| crystal | system | method | remark | result |
|---|---|---|---|---|
| interstitial-type O defect near the boundary of non-crystalline HfO$_{2}$ on non-crystalline In$_{3}$GaZn$_{2}$O$_{8}$ | 1.0 Å inside amorphous HfO$_{2}$ from interface 1, 2×Hf + 1×O + 1×Zn bonding in charge state +2, 1×Hf + 1×In + 1×Zn in charge state -2 | HISS | one site in one model; the same calculation in HSE06 missed its lab check | ε(+1/0) − E$_{VBM}$, a-In$_{3}$GaZn$_{2}$O$_{8}$ 1.57 eV; ε(0/-2) − E$_{VBM}$, a-In$_{3}$GaZn$_{2}$O$_{8}$ 2.11 eV |
| interstitial-type O defect near the boundary of non-crystalline Al$_{2}$O$_{3}$ on non-crystalline In$_{3}$GaZn$_{2}$O$_{8}$ | 1.4 Å into amorphous Al$_{2}$O$_{3}$ from interface 2, bonded to 1 Al + 2 O at charge +2 and to 3 Al + 1 In at charge -2 | TASK | one site in one model; one charge is only metastable; the glass itself may hold the carrier; the same calculation in HSE06 missed its lab check | ε(+1/0) − E$_{VBM}$, a-In$_{3}$GaZn$_{2}$O$_{8}$ -0.93 eV |